{"compound": "trigonal SnLaSbO6", "space_group": "P-31m, No. 162", "method": "HSE06+BSE", "index of refraction n at a wavelength of 589 nm accounting for electron-hole attraction": 1.927}
{"compound": "NaHgPS4", "space_group": "I-4", "method": "BEEF-vdW", "electron effective mass [m_0]": 0.50}
{"compound": "MgZnLa2Sn2", "space_group": "Immm", "method": "PET-MAD-S 1.6 (machine-learned potential)", "formation energy per atom [eV per atom]": -0.63}
{"compound": "monoclinic ordered Cd0.25Zn0.5Hg0.25Se0.75Te0.25", "space_group": "Cm, No. 8", "system": "Cm chemical order, 67% hetero-pairs", "method": "HSE06", "cell parameter a [Å]": 8.470, "lattice parameter b [Å]": 8.533, "c [Å]": 6.088, "mass density [g/cm^3]": 6.101, "average nearest-neighbor distance [Å]": 2.557}
{"compound": "C16H48Ge4Tl2P2", "space_group": "P-1", "method": "HSE06+D3", "average volume per atom [Å3/atom]": 10.5}
{"compound": "Cu2TeS", "space_group": "Cmc21", "method": "optPBE-vdW", "D(E) averaged from about 0.2 eV below to about 0.2 eV above EF [states/eV per atom]": 0.242}
{"compound": "triclinic C17H15NO4", "space_group": "P1, No. 1", "system": "+2% (001) biaxial strain, out-of-plane dimension fixed", "method": "rVV10", "strain energy [meV per atom]": 0.601, "mean in-plane stress σ∥ (positive = tensile) [GPa]": 0.547}
{"compound": "Mn3Rh", "space_group": "P-4m2", "system": "+5.4% shear strain between [001] and [110]", "method": "TASK", "calculated band gap [eV]": 0.00}
{"compound": "PbCdSn4S6", "space_group": "P2/m", "system": "at 4 GPa", "method": "r²SCAN", "distance from sulfur to the furthest atom in its first coordination sphere [Å]": 2.952, "relative change in volume ΔV/V0 [%]": -5.909}
{"compound": "monoclinic Sn2CuSb3", "space_group": "Cm, No. 8", "method": "PBEsol", "mean distance between the copper site and the 4 closest atoms [Å]": 2.518}
{"compound": "tetragonal Ni3Pt4Os", "space_group": "I4/mmm, No. 139", "method": "PBEsol", "average volume per atom [Å3/atom]": 13.2}
{"compound": "orthorhombic SnMgS2", "space_group": "Pmmm, No. 47", "method": "MACE-MPA-0 (machine-learned potential)", "average volume per atom [Å3/atom]": 21.6}
{"compound": "Co6PtGe4", "space_group": "P3m1", "system": "-3% biaxial strain in the (0001) plane", "method": "PET-OMat-S (machine-learned potential)", "strain energy [meV per atom]": 19.18, "mean in-plane stress σ∥ (positive = tensile) [GPa]": -7.763}
{"compound": "Au2AlGaSSe3", "space_group": "P1", "method": "HSE06", "calculated band gap [eV]": 2.24}
{"compound": "Fe2Rh8Zn2SnPb3", "space_group": "I4/mmm", "system": "-1.6% uniaxial strain along [001]", "method": "PBEsol", "cell parameter a [Å]": 5.984, "c [Å]": 13.61, "mass density [g/cm^3]": 12.31, "average nearest-neighbor distance [Å]": 2.696, "distance from lead to the closest atom in its first coordination shell [Å]": 2.723, "distance from lead to the furthest atom in its first coordination sphere [Å]": 2.992}
{"compound": "CsBrCl2", "space_group": "P63/mmc", "system": "+3% biaxial strain in the (0001) plane", "method": "TASK", "electron effective mass [m_0]": 3.65}
{"compound": "hexagonal FeTa6P2", "space_group": "P-62m, No. 189", "method": "HSE06", "D(E) averaged from about 0.2 eV below to about 0.2 eV above EF [states/eV per atom]": 0.560, "polycrystalline shear modulus in the Voigt-Reuss-Hill approximation [GPa]": 106.5, "aggregate Young's modulus Y (VRH) [GPa]": 278.5, "elastic stiffness constant C11 [GPa]": 395.3, "elastic stiffness constant C12 [GPa]": 174.0, "elastic stiffness constant C13 [GPa]": 170.2}
{"compound": "tetragonal BiMgK", "space_group": "P4/nmm, No. 129", "method": "PBEsol", "remark": "without LO-TO splitting", "highest Γ-point phonon frequency [1/cm]": 249}
{"compound": "monoclinic Ir2Nb", "space_group": "C2/m, No. 12", "method": "PBEsol", "K0 [GPa]": 301}
{"compound": "monoclinic P4S9", "space_group": "P21/c, No. 14", "system": "uniaxially strained by +2% along [100], zero transverse strain", "method": "HSE06+D3(BJ)", "remark": "doubtful", "electron effective mass [m_0]": 1.50}
{"compound": "tetragonal Al4CoIr5", "space_group": "P4/mmm, No. 123", "system": "10 GPa", "method": "PET-OMat-S (machine-learned potential)", "average volume per atom [Å3/atom]": 13.1}
{"compound": "tetragonal Au2Cs3Cl3IBr", "space_group": "I-4m2, No. 119", "method": "HSE06", "calculated band gap [eV]": 1.49}
{"compound": "monoclinic ordered Mg0.25Zn0.75S0.75Se0.25", "space_group": "Cm, No. 8", "method": "PET-OMAD-S+D3(BJ) (machine-learned potential)", "polycrystalline shear modulus in the Voigt-Reuss-Hill approximation [GPa]": 26.05, "aggregate Young's modulus Y (VRH) [GPa]": 69.66, "Poisson's ratio (Hill)": 0.337, "longitudinal sound velocity vl (polycrystalline) [km/s]": 5.103, "polycrystalline transverse sound velocity [km/s]": 2.531, "Debye temperature derived from elastic moduli [K]": 310.6}
{"compound": "NiAs-type PdTe", "system": "strained +0.75% in shear between [1-100] and [0001]", "method": "r²SCAN", "softest optical mode frequency at q = 0 (negative if unstable) [1/cm]": 73.91}
{"compound": "orthorhombic LuLaMgO4", "space_group": "Aem2, No. 39", "system": "4 GPa", "method": "PBEsol", "calculated lowest direct bandgap [eV]": 3.979}
{"compound": "monoclinic Ti2TaS2Se4", "space_group": "Cm, No. 8", "system": "under biaxial strain of -1% in the (001) plane", "method": "r²SCAN+D3(BJ)", "D(E) averaged from about 0.2 eV below to about 0.2 eV above EF [states/eV per atom]": 0.404, "strain energy [meV per atom]": 2.253, "mean in-plane stress σ∥ (positive = tensile) [GPa]": -1.691}
{"compound": "orthorhombic Al2GaCo", "space_group": "Cmcm, No. 63", "system": "under biaxial strain of -2% in the (010) plane", "method": "r²SCAN", "D(E) averaged from about 0.2 eV below to about 0.2 eV above EF [states/eV per atom]": 0.326, "strain energy [meV per atom]": 7.005, "mean in-plane stress σ∥ (positive = tensile) [GPa]": -4.292}
{"compound": "monoclinic ordered Bi2Te1.5S1.5", "space_group": "Cm, No. 8", "method": "rev-vdW-DF2", "electron effective mass [m_0]": 0.23}
{"compound": "tetragonal GaPt6Cr", "space_group": "P4/mmm, No. 123", "method": "MACE-MPA-0 (machine-learned potential)", "K0 [GPa]": 224}
{"compound": "orthorhombic AlAg2", "space_group": "Cmmm, No. 65", "method": "r²SCAN", "cell parameter a [Å]": 4.188, "lattice parameter b [Å]": 12.48, "c [Å]": 3.779, "mass density [g/cm^3]": 8.165, "average nearest-neighbor distance [Å]": 2.784, "distance from aluminum to the closest atom in its first coordination shell [Å]": 2.771, "expt.": "AlAg2 (Mg type (hP2), P63/mmc): density 8.12 g/cm³"}
{"compound": "monoclinic Al2TiTa2W3", "space_group": "Pm, No. 6", "method": "r²SCAN", "D(E) averaged from about 0.2 eV below to about 0.2 eV above EF [states/eV per atom]": 0.964}
{"compound": "Ti2MnSe3S3", "space_group": "Cm", "method": "r²SCAN+rVV10", "D(E) averaged from about 0.2 eV below to about 0.2 eV above EF [states/eV per atom]": 0.166, "spin polarisation near the Fermi level [%]": 60.45, "highest spin moment of any atom [Bohr magnetons]": 3.271}